Crystal & Space group & Functional & Remark & Enthalpy of mixing ΔH_mix from the I4/mmm end members Ag₈Ge and Ag₈Si [meV/atom] \\
\hline
ordered Ag₈Si₀.₅Ge₀.₅ & C2/m & HSE06 & doubtful: it includes the strain energy of another functional's geometry & 0.355 \\